Computed values

With HISS, we obtain for a Ge dangling bond (backed by three O) with P in place of the Ge near the interface of nitrided GeO2 on Ge(001) (5.1 Å into the amorphous GeO2 from interface 1) (remark: one site in one model; shallow levels aren't counted) a charge state stable for all Fermi levels in the Ge band gap of 0.00 e.